When Hf4SnGeSi2O16 in P-4m2 (+1.5% biaxial strain in the (001) plane) is calculated with PET-OMat-S+D3(BJ) (machine-learned potential), the energy relative to the unstrained cell is 5.697 meV/atom and the mean in-plane stress, positive in tension is 5.051 GPa.
When wurtzite gallium nitride in No. 186 (+5.4% shear, axes [0001] and [11-20]) is calculated with PET-OMAD-S (machine-learned potential), the energy relative to the unstrained cell is 8.977 meV/atom and the shear stress is 4.638 GPa.
When PtNi3SiGe3 in Pm (-2.4% biaxial strain in the (001) plane, other dimensions held) is calculated with PET-OMat-S (machine-learned potential), the energy relative to the unstrained cell is 17.89 meV/atom and the mean in-plane stress, positive in tension is -8.997 GPa.
We ran DFT-r2SCAN on AuAg2Cu2In7 in P2 (-2% biaxial strain in the (001) plane) (remark: doubtful) and found that its energy relative to the unstrained cell is 3.419 meV/atom.
We ran rigid-ion Morse (force field) on BaSr2O3 in No. 164 (uniaxial strain ∥ [0001]: -3%, transverse dimensions constant) and found that its energy relative to the unstrained cell is 5.288 meV/atom and its uniaxial stress, positive in tension is -3.137 GPa.
When wurtzite CuCl in P63mc (+2% uniaxial strain along [1-100], other dimensions held) is calculated with PBE+D3(BJ), the energy relative to the unstrained cell is 1.348 meV/atom and the uniaxial stress, positive in tension is 1.122 GPa.
We ran GFN1-xTB (tight binding) on Ge8Si7C in Cm (-1.6% uniaxial strain along [001]) and found that its energy relative to the unstrained cell is 1.931 meV/atom and its uniaxial stress, positive in tension is -1.760 GPa.
When titanium tetrachloride (TiCl4) in No. 13 ((001) in-plane biaxial strain of -1.6%) is calculated with rev-vdW-DF2, the energy relative to the unstrained cell is 1.142 meV/atom and the mean in-plane stress, positive in tension is -0.459 GPa.
We ran DFT-PBEsol on sodium lanthanum titanate (NaLaTi2O6) in No. 121 ((001) in-plane biaxial strain of -2.4%) and found that its energy relative to the unstrained cell is 14.21 meV/atom and its mean in-plane stress, positive in tension is -8.251 GPa.
When Hf2Ti2AlN3 in No. 194 ((0001) in-plane biaxial strain of +2%) is calculated with DFT-r2SCAN (remark: doubtful), the energy relative to the unstrained cell is 11.79 meV/atom.
When GaAlNP in Pmm2 (-1% uniaxial strain along [100]) is calculated with DFT (LDA) (remark: doubtful: it includes the strain energy of another functional's geometry), the energy relative to the unstrained cell is -1.746 meV/atom.
We ran MACE-MPA-0 (machine-learned potential) on an isolated sheet of NbW2S6 (biaxially strained in plane by +2%) and found that its energy relative to the unstrained cell is 10.65 meV/atom and its mean in-plane stress, positive in tension is 2.679 N/m.